Simulation summary

Task: estimate the HSE06 result for ZrVBi (I4/mmm).
Answer: formation energy -0.33 eV/atom

Task: estimate the PBEsol result for CsZnP (P63/mmc).
Answer: formation energy -0.41 eV/atom

Q: What does r2SCAN give for YScW10 (C2/m)?
A: The formation energy is 0.24 eV/atom.

Q: What does SevenNet-0 (machine-learned potential) give for YRu2Ga2C (P4/mmm)?
A: The formation energy is -0.48 eV/atom.

Task: estimate the PBEsol result for Cs2AgPbF6 (Fm-3m).
Answer: formation energy -2.19 eV/atom

Task: estimate the PET-OMat-S+D3(BJ) (machine-learned potential) result for AlPSiS (P3m1).
Answer: formation energy -0.54 eV/atom

Task: estimate the PET-OMat-S (machine-learned potential) result for IrAsTe (P213).
Answer: formation energy -0.43 eV/atom

Q: What does r2SCAN give for MgZnSc4O8 (R3m)?
A: The formation energy is -3.37 eV/atom.

Q: What does MS2 give for NaBaBi (F-43m)?
A: The formation energy is -0.72 eV/atom.

Task: estimate the r2SCAN+D3(BJ) result for dry ice (CO2).
Answer: formation energy -1.41 eV/atom

Task: estimate the MACE-MPA-0 (machine-learned potential) result for Hf6C2O (P-31m).
Answer: formation energy -1.09 eV/atom

Q: What does PBEsol give for Mo2Al (I4/mmm)?
A: The formation energy is -0.15 eV/atom.

Task: estimate the PBEsol result for GaAlPSb (Pmc21).
Answer: formation energy -0.25 eV/atom

Task: estimate the PET-OMat-S (machine-learned potential) result for V5Fe2Ru (Cmmm).
Answer: formation energy -0.20 eV/atom

Task: estimate the PBEsol result for GaAl2N2P (I-4m2).
Answer: formation energy -0.65 eV/atom

Q: What does LDA give for Rh2ZnSi (P4/mmm)?
A: The formation energy is -0.74 eV/atom.